Calculated properties

At the PBE level, P substituting for As (site 1 of 2) in Ga2NAs (space group P3m1) (1 in 8) shows a cell parameter a of 3.640 Å, a c-axis lattice parameter of 11.99 Å, an average distance from the dopant site to its 4 nearest neighbors of 2.312 Å and a per-atom volume change ΔV/V0 of -1.008 %.
At the optB86b-vdW level, a sheet of In5GaSe6 (remark: doubtful) shows an IP of 6.04 eV.
According to PET-MAD-S 1.6 (machine-learned potential), the (001) surface of HfSi4Ti (space group C2/m) (film thickness 21.7 Å) has a surface energy per unit area of 1.88 J/m².
According to LDA, the (11-20) surface of CCaFKO3 (space group P-6m2) (film thickness 7.7 Å) (remark: doubtful: it includes the strain energy of another functional's geometry) has a surface energy per unit area of 0.57 J/m².
According to PBEsol, CdMgO4Zn2 (space group P1) has a cell parameter a of 3.303 Å, a b of 5.737 Å and a c-axis lattice parameter of 5.754 Å.
According to PBEsol, the (10-10) surface of w-BN (space group P63mc) (film thickness 8.8 Å) has a surface energy per unit area of 2.28 J/m².
According to PBEsol, the (11-20) surface of Al3Ni (space group R-3m) (film thickness 8.4 Å) has a N(E) within ~0.2 eV of EF of 0.410 states/eV per atom.
According to PBE+D3(BJ), Bi2Sb2Se3Te3 (space group C2/m) has a formation energy from the elements of -0.25 eV atom⁻¹.
According to PBEsol, Li-site Mg in BGeLiO4 (space group I-4) ((001)-oriented, in-plane biaxial strain of -1.2%, 1 of 8 sites doped) has a cell parameter a of 4.456 Å, a c-axis lattice parameter of 7.048 Å, an average distance from the dopant site to its 4 nearest neighbors of 1.977 Å and a per-atom volume change ΔV/V0 of 0.915 %.
At the MACE-MPA-0 (machine-learned potential) level, NbRu2Ta (space group P4/mmm) shows an elastic stiffness coefficient c44 of 42.53 GPa.
According to PBEsol, Al substituting for Co (next to 2 Co, 4 Fe and 6 Ni) in Fe2Co3Ni3 (space group P-4m2) (1 in 12) (remark: doubtful: the average over energy may be far from the value at the Fermi level itself, and can even change the other way) has a spin polarization near the Fermi level of -41.19 %.
According to PBEsol, the (11-20) surface of CuO2Zn (space group P3m1) (film thickness 8.0 Å) has a work function of 5.66 eV.
At the PBE level, the (11-20) surface of In2NP (space group P3m1) (film thickness 5.8 Å) shows a calculated minimum direct band gap of 0.632 eV.
At the PBEsol level, the (11-20) surface of C2NbTa (space group P-6m2) (film thickness 7.4 Å) shows a surface energy per unit area of 2.53 J/m².
At the LDA level, CdS4SeZn4 (space group Cm) (remark: doubtful: it includes the strain energy of another functional's geometry) shows a formation energy from the elements of -0.78 eV atom⁻¹.
At the PBEsol level, Ga-site Ge (next to 4 As) in AsGaInP (space group P3m1) (1 out of 9) (remark: doubtful) shows a total spin moment per cell of 0.248 Bohr magnetons and a largest atomic spin magnetic moment of 0.034 Bohr magnetons.
According to PBE+D3(BJ), HfZrSe3Te (space group Pm) has a formation energy from the elements of -1.21 eV atom⁻¹.
According to PBEsol, the (10-10) surface of HfZrN2 (space group R-3m) (5.5 Å film) has a N(E) within ~0.2 eV of EF of 0.444 states/eV per atom.
At the PBEsol level, Zn substituting for Bi in a sheet of Bi2Te3 (7.14% Zn) shows a work function of 5.37 eV.
According to revPBE, a sheet of Ti2Te3S has a work function of 4.76 eV.
According to PBE, the (100) surface of MoSi4W (space group C2/m) (film thickness 7.8 Å) (remark: doubtful: it includes the strain energy of another functional's geometry) has a surface energy per unit area of 2.45 J/m².
According to PBE, H substituting for C (next to 4 C) in SiC (space group Pmm2) (under +2.4% of biaxial strain in the (010) plane, 1 in 16) has a ΔE_sub of 1.98 eV.
According to PBE, Hf-site Y in HfO4Zn2 (space group Fd-3m) (1 out of 4) has a cell parameter a of 8.815 Å, an average distance from the dopant site to its 4 nearest neighbors of 2.136 Å and a per-atom volume change ΔV/V0 of 1.530 %.
According to PBE, the (001) surface of HfN3Zr2 (space group I4/mmm) (film thickness 13.7 Å) has a surface energy per unit area of 1.50 J/m².